Simulation summary

HfSnN2 (R3m)
functional: HSE06
theoretical direct gap Eg^dir: 2.33 eV
theoretical Eg (with SOC): 1.50 eV

CuO4 (Pnnm)
functional: r2SCAN+U+rVV10
shear modulus: 36 GPa
Young's modulus: 96 GPa

Nb3RuPtB4 (Pmmn)
functional: PBEsol
shear modulus: 149 GPa
Young's modulus: 382 GPa

Rh6Cu3KO12 (P-62m)
functional: r²SCAN
cell volume per atom: 13.3 Å³/atom

Co12LaB6 (R-3m)
functional: r²SCAN
theoretical E_gap: 0.00 eV

V2PaSi2C (P4/mmm)
functional: PBEsol
bulk modulus K: 203 GPa

BiLaOS2 (P21/m)
functional: r²SCAN
formation energy per atom: -1.95 eV per atom

Mg7CaSi8As16 (P1)
functional: the study of doping limits (r2SCAN, against HSE06's band edges)
Fermi-level limit for hole doping, measured upward from the top of the valence band: 0.40 eV
depth of the n-type pinning level below the bottom of the conduction band: 0.72 eV
lesser of the p-type doping limit above EV and the n-type doping limit below EC: 0.40 eV

ULa7Tl16Cl40 (Cm)
functional: r2SCAN+rVV10
theoretical density: 5.43 g/cm^3
energy relative to competing phases: 0 meV/atom
cohesive energy Ec: 4.00 eV per atom

Er5Pd2Cu2 (I4/mmm), (109) surface
functional: r²SCAN
surface energy: 1.12 J/m^2

BiPbLa2 (Cmcm)
functional: r2SCAN+rVV10
shear modulus: 27 GPa
Young's modulus: 69 GPa

Al2VNbSi2 (C2)
functional: r²SCAN
maximum local moment m_max: 0.89 Bohr magnetons
magnetic polarization J: 0.00 T
absolute DOS spin polarization at EF: 0.00 %
energy gain of the FM state over the most stable alternative spin configuration: -16 meV per magnetic atom

orthorhombic W3Sc2O12
functional: HSE06
formation energy per atom: -2.67 eV per atom
experiment: formation enthalpy -4657 kJ/mol

AcAsSe (Pnma)
functional: r²SCAN
bulk modulus K: 60 GPa

Cu4YLa (C2/m)
functional: r²SCAN
bulk modulus K: 62 GPa

ordered Rb0.5Na0.5YO2 (P63/mmc)
functional: r²SCAN
formation energy per atom: -2.97 eV per atom

Sn2HoNaSe4 (Pbam)
functional: r²SCAN
theoretical density: 5.73 g/cm^3
energy relative to competing phases: 25 meV/atom

ZrAu (P4mm), (111) surface
functional: r²SCAN
surface energy: 1.54 J/m^2

Cs3VO5 (P212121)
functional: r²SCAN
net spin moment: 0.00 μB/atom

Zr2ScC2O2 (R-3m), (0001) surface
functional: r²SCAN
surface energy: 0.44 J/m^2

Al2Cd17Si6O32 (P-1)
functional: HISS
theoretical electronic band gap at the HISS level: 3.83 eV
theoretical smallest vertical gap relative to the band gap Eg, both from HISS: 0.00 eV

Ca15Rh(O2)16 (C2)
functional: r²SCAN
theoretical density: 3.39 g/cm^3
energy relative to competing phases: 136 meV/atom
cohesive energy Ec: 4.62 eV per atom

GdPSe (Pnma)
functional: r²SCAN
formation energy per atom: -1.60 eV per atom

Mg5Zn2As2Te4 (P-3m1)
functional: r2SCAN+rVV10
bulk modulus K: 58 GPa